Relaxed structures from a DFT study of O on Si's site at the coherent twin boundary on (111) in Si (Fd-3m)

They can include metastable forms and reference structures, such as a clean host or a free molecule. Learned potentials proposed many of the starting structures, and made any amorphous part.

A guest at one site (OSi287), relaxed in r2SCAN:
288
Lattice="11.5496 -6.6682 0 0 13.3363 0 0 0 37.7546" pbc="T T T"
Si 9.631 -3.328 0.043
Si 7.698 6.661 0.043
Si 11.283 -6.514 2.123
Si 5.743 -3.315 2.345
Si 3.786 0.013 2.314
Si 7.651 0.049 2.338
Si 11.51 0.026 2.341
Si 1.871 3.317 2.323
Si 5.733 3.356 2.341
Si 9.613 3.39 2.322
Si 3.783 6.686 2.338
Si 1.882 10.052 2.314
Si 9.57 -3.255 2.386
Si 7.604 6.677 2.386
Si 1.745 -1.007 2.945
Si 7.659 -4.422 3.141
Si 11.474 -4.404 3.126
Si 5.72 -1.085 3.112
Si 9.568 -1.044 3.148
Si 3.808 2.232 3.111
Si 7.676 2.273 3.108
Si 11.521 2.256 3.111
Si 1.87 5.553 3.108
Si 5.689 5.573 3.148
Si 9.551 5.603 3.126
Si 3.801 8.926 3.112
Si 1.829 -1.056 5.361
Si 7.656 -4.42 5.493
Si 11.499 -4.426 5.484
Si 5.729 -1.086 5.467
Si 9.579 -1.073 5.496
Si 3.81 2.24 5.469
Si 11.515 2.249 5.469
Si 7.668 2.255 5.469
Si 1.881 5.568 5.469
Si 5.719 5.578 5.496
Si 9.582 5.591 5.484
Si 3.805 8.918 5.467
Si 3.77 -2.176 6.197
Si 1.879 1.131 6.243
Si 11.51 4.476 6.243
Si 9.58 -5.531 6.276
Si 7.653 -2.194 6.267
Si 11.503 -2.198 6.262
Si 5.741 1.137 6.252
Si 9.589 1.148 6.27
Si 3.801 4.458 6.27
Si 7.656 4.474 6.262
Si 1.886 7.797 6.252
Si 5.727 7.807 6.267
Si 9.588 -5.536 8.628
Si 3.793 -2.19 8.573
Si 7.66 -2.2 8.62
Si 11.512 -2.204 8.619
Si 1.888 1.127 8.605
Si 5.742 1.132 8.61
Si 9.592 1.138 8.623
Si 3.81 4.46 8.623
Si 7.664 4.468 8.618
Si 11.518 4.469 8.605
Si 1.89 7.797 8.61
Si 5.735 7.802 8.62
Si 11.518 -6.65 9.406
Si 5.723 -3.304 9.386
Si 9.587 -3.312 9.41
Si 3.815 0.02 9.395
Si 7.666 0.023 9.407
Si 11.517 0.021 9.406
Si 1.886 3.348 9.405
Si 5.741 3.352 9.406
Si 9.594 3.361 9.405
Si 3.813 6.685 9.407
Si 7.662 6.69 9.41
Si 1.89 10.023 9.395
Si 11.526 -6.655 11.783
Si 5.742 -3.315 11.77
Si 9.598 -3.319 11.786
Si 3.825 0.013 11.775
Si 7.676 0.016 11.783
Si 11.526 0.014 11.783
Si 1.898 3.345 11.783
Si 5.751 3.347 11.783
Si 9.602 3.352 11.783
Si 3.824 6.681 11.783
Si 7.673 6.683 11.786
Si 1.901 10.017 11.775
Si 9.601 -5.543 12.573
Si 3.823 -2.208 12.57
Si 7.671 -2.209 12.569
Si 11.526 -2.209 12.574
Si 1.903 1.123 12.572
Si 5.75 1.124 12.571
Si 9.602 1.127 12.572
Si 3.825 4.457 12.572
Si 7.676 4.459 12.574
Si 11.528 4.459 12.572
Si 1.902 7.795 12.571
Si 5.748 7.797 12.569
Si 9.61 -5.548 14.93
Si 3.834 -2.213 14.928
Si 7.682 -2.214 14.927
Si 11.535 -2.214 14.93
Si 1.911 1.119 14.93
Si 5.759 1.12 14.929
Si 9.61 1.121 14.929
Si 3.834 4.454 14.929
Si 7.685 4.454 14.93
Si 11.536 4.454 14.93
Si 1.91 7.79 14.929
Si 5.759 7.791 14.927
Si 7.686 -4.437 15.715
Si 11.537 -4.438 15.716
Si 1.911 -1.104 15.718
Si 5.76 -1.104 15.716
Si 9.609 -1.103 15.714
Si 3.836 2.231 15.717
Si 7.685 2.23 15.716
Si 11.536 2.231 15.717
Si 1.911 5.566 15.716
Si 5.76 5.566 15.714
Si 9.612 5.564 15.716
Si 3.836 8.9 15.716
Si 7.695 -4.442 18.074
Si 11.546 -4.443 18.075
Si 1.921 -1.109 18.077
Si 5.77 -1.108 18.075
Si 9.619 -1.108 18.074
Si 3.845 2.226 18.076
Si 7.695 2.225 18.075
Si 11.545 2.226 18.076
Si 1.92 5.56 18.075
Si 5.77 5.56 18.074
Si 9.62 5.559 18.075
Si 3.845 8.894 18.075
Si 11.546 -6.666 18.863
Si 5.771 -3.332 18.862
Si 9.621 -3.332 18.861
Si 3.846 0.002 18.864
Si 7.695 0.002 18.862
Si 11.546 0.002 18.863
Si 1.921 3.337 18.863
Si 5.771 3.336 18.863
Si 9.621 3.336 18.863
Si 3.846 6.671 18.862
Si 7.696 6.67 18.861
Si 1.921 10.004 18.864
Si 5.78 -3.337 21.221
Si 9.63 -3.337 21.22
Si 0.005 -0.003 21.222
Si 3.855 -0.002 21.224
Si 7.705 -0.003 21.222
Si 1.931 3.332 21.222
Si 5.78 3.331 21.222
Si 9.63 3.331 21.222
Si 0.006 6.666 21.222
Si 3.855 6.666 21.222
Si 7.706 6.665 21.22
Si 1.93 9.999 21.224
Si 9.631 -5.56 22.009
Si 3.857 -2.226 22.01
Si 7.707 -2.227 22.008
Si 1.931 1.109 22.009
Si 5.782 1.107 22.013
Si 9.631 1.107 22.009
Si 0.006 4.442 22.009
Si 3.857 4.443 22.009
Si 7.706 4.442 22.009
Si 1.932 7.776 22.013
Si 5.782 7.776 22.008
Si 0.006 11.11 22.009
Si 9.64 -5.565 24.368
Si 3.866 -2.232 24.37
Si 7.716 -2.233 24.366
Si 1.939 1.104 24.368
Si 5.791 1.102 24.373
Si 9.639 1.101 24.368
Si 0.015 4.437 24.368
Si 3.866 4.439 24.368
Si 7.715 4.437 24.368
Si 1.942 7.771 24.373
Si 5.793 7.771 24.366
Si 0.014 11.106 24.368
Si 7.717 -4.455 25.157
Si 1.941 -1.12 25.153
Si 5.794 -1.125 25.157
Si 9.641 -1.122 25.156
Si 0.015 2.215 25.155
Si 3.865 2.216 25.154
Si 7.718 2.214 25.156
Si 1.941 5.546 25.156
Si 5.793 5.549 25.156
Si 9.639 5.549 25.155
Si 0.014 8.881 25.154
Si 3.872 8.882 25.157
Si 7.727 -4.461 27.515
Si 1.95 -1.125 27.509
Si 5.807 -1.133 27.515
Si 9.649 -1.128 27.514
Si 0.021 2.21 27.513
Si 3.874 2.212 27.51
Si 7.728 2.212 27.514
Si 1.949 5.539 27.514
Si 5.802 5.546 27.514
Si 9.647 5.546 27.513
Si 0.022 8.877 27.51
Si 3.885 8.875 27.515
Si 5.812 -3.355 28.324
Si 9.648 -3.35 28.313
Si 0.024 -0.013 28.299
Si 3.883 -0.015 28.286
Si 7.728 -0.012 28.302
Si 1.946 3.315 28.309
Si 5.802 3.322 28.299
Si 9.652 3.326 28.309
Si 0.024 6.652 28.299
Si 3.875 6.651 28.302
Si 7.726 6.657 28.313
Si 1.955 9.982 28.286
Si 5.835 -3.368 30.713
Si 9.658 -3.356 30.695
Si 0.033 -0.018 30.675
Si 3.898 -0.021 30.657
Si 7.739 -0.016 30.679
Si 1.95 3.306 30.69
Si 5.811 3.318 30.675
Si 9.662 3.328 30.69
Si 0.033 6.646 30.675
Si 3.884 6.643 30.679
Si 7.736 6.651 30.695
Si 1.968 9.972 30.657
Si 1.973 -1.138 31.414
Si 7.766 -4.483 31.54
Si 5.818 -1.133 31.465
Si 9.66 -1.128 31.477
Si 0.023 2.194 31.492
Si 3.888 2.199 31.454
Si 7.737 2.209 31.466
Si 1.957 5.533 31.466
Si 5.808 5.535 31.477
Si 9.662 5.553 31.492
Si 0.04 8.871 31.454
Si 3.891 8.866 31.465
Si 1.984 -1.145 33.749
Si 5.824 -1.139 33.819
Si 9.665 -1.128 33.835
Si 3.906 2.199 33.806
Si 7.747 2.214 33.821
Si 1.957 5.521 33.821
Si 5.81 5.531 33.835
Si 0.05 8.855 33.806
Si 3.899 8.863 33.819
Si 7.802 -4.504 33.932
Si 0.029 2.181 33.858
Si 9.675 5.553 33.858
Si 1.982 1.068 34.542
Si 0.066 11.087 34.542
Si 3.894 -2.248 34.591
Si 7.748 -2.249 34.623
Si 5.827 1.09 34.596
Si 9.671 1.105 34.61
Si 0.031 4.415 34.618
Si 3.879 4.41 34.61
Si 7.743 4.435 34.618
Si 1.97 7.746 34.596
Si 5.822 7.752 34.623
Si 9.744 -5.625 34.831
Si 1.906 0.787 36.864
Si 5.821 1.112 36.947
Si 1.948 7.74 36.947
Si 0.271 11.293 36.864
Si 3.92 -2.263 36.95
Si 7.736 -2.207 36.973
Si 9.71 1.213 36.965
Si 3.804 4.322 36.964
Si 0.011 4.405 36.974
Si 7.74 4.457 36.974
Si 5.779 7.741 36.973
O 0.787 -0.454 37.122
Si 9.729 -5.616 37.297
Si 5.819 -3.36 37.746
Si 3.92 -0.04 37.724
Si 7.764 0.05 37.741
Si 1.843 3.11 37.723
Si 5.799 3.327 37.742
Si 9.778 3.517 37.723
Si 3.838 6.588 37.741
Si 0.019 6.652 37.742
Si 1.995 9.963 37.724
